PET-OMat-S (machine-learned potential) predicts that B4SbP3 [No. 215] ((110) plane strained biaxially by +3%) has an E_strain of 23.72 meV/atom and a mean in-plane normal stress in the tension-positive convention of 9.152 GPa.
DFT-PBEsol gives C5SiN8 [No. 82] (remark: doubtful) a harmonic average of the effective mass of holes over crystal directions of 1.193 m₀.